Within r²SCAN+rVV10, a single Pb adatom on clean GaN(10-10) (remark: this method missed its lab check on barriers; the program warned about an electronic state; assumes that the spin changes freely along the path) is found to have a ΔE_hop, second easiest direction of 1.150 eV.
Within r²SCAN+rVV10, a single Rh adatom on clean GaAs(110) (remark: this method missed its lab check on barriers; it lies within the top layers, so is no ordinary adatom; the saddle lies beneath the surface) is found to have a ΔE_hop, second easiest direction of 1.234 eV.